Simulation summary

| Compound | Case | Functional | Remark | log10 θ_mol,eq (fractional, non-reactive) at 250 °C |
|---|---|---|---|---|
| bare tungsten(110) | HfI4 adsorbed on a full inhibitor layer of (dimethylamino)trimethylsilane (bound by SiMe3(NMe2) → SiC5H14N* + ½ H2; 2.0 per nm²), less one molecule per cell,, A = 1.48 nm², P = 10 Pa | transition-state theory on optB88-vdW//r²SCAN+rVV10 | not checked against measurements; with estimated vibrations | 0.0 |
| a-Si₃N₄ with 4.3 NH₂/nm² and 4.3 NH/nm² | RuO4 adsorbed on a full inhibitor layer of trichloro(propyl)silane (bound by Si(nPr)Cl3 + H* → SiC3H7Cl2* + HCl; 2.6 per nm²), A = 1.16 nm², P = 10 Pa | transition-state theory on HSE06-D3(BJ)//r²SCAN+rVV10 | not checked against measurements; one patch of a glass that a learned potential made; the slab has a lower form; with estimated vibrations | -8.4 |
| a-SiO₂ slab with 4.1 surface OH per nm² | bis(ethylcyclopentadienyl)ruthenium adsorbed on a full inhibitor layer of 1,3-diisopropylimidazol-2-ylidene (bound by IiPr + H* → C9H17N2*; 0.7 per nm²), A = 1.45 nm², P = 10 Pa | transition-state theory on HSE06-D3(BJ)//r²SCAN+rVV10 | not checked against measurements; one patch of a glass that a learned potential made; the slab has a lower form; with estimated vibrations | -6.0 |
| bare Cu(111) | pivalic acid adsorbed, 0.88 nm² cell, gas at 10 Pa | transition-state theory on r²SCAN+rVV10 | - | -5.3 |
| a-HfO₂ slab with 6.7 surface OH per nm² | HfCl4 adsorbed on a full inhibitor layer of aniline (bound by aniline + OH* → C6H6N* + H2O; 4.2 per nm²), A = 1.19 nm², P = 10 Pa | transition-state theory on rev-vdW-DF2//r²SCAN+rVV10 | not checked against measurements; one patch of a glass that a learned potential made; with estimated vibrations | -10.4 |
| bare Ru(0001) | dichlorobis(cyclopentadienyl)hafnium adsorbed on a full inhibitor layer of (dimethylamino)trimethylsilane (bound by SiMe3(NMe2) → SiC5H14N* + ½ H2; 1.9 per nm²), 1.57 nm² cell, gas at 10 Pa | transition-state theory on r²SCAN+rVV10 | not checked against measurements; with estimated vibrations | -9.1 |
| bare Mo(110) | (tert-butylimido)tris(dimethylamido)tantalum adsorbed, 1.12 nm² cell, gas at 10 Pa | transition-state theory on rev-vdW-DF2//r²SCAN+rVV10 | this method missed its lab check on desorption | 0.0 |
| a-Al₂O₃ slab with 7.2 surface OH per nm² | Mo(CO)6 adsorbed on a full inhibitor layer of butanoic acid (bound by nPrCOOH + OH* → C4H7O2* + H2O; 4.5 per nm²), less one molecule per cell,, A = 1.11 nm², P = 10 Pa | transition-state theory on optB88-vdW//r²SCAN+rVV10 | not checked against measurements; one patch of a glass that a learned potential made; the reference layer relaxed to a lower form; the slab has a lower form; with estimated vibrations | -2.8 |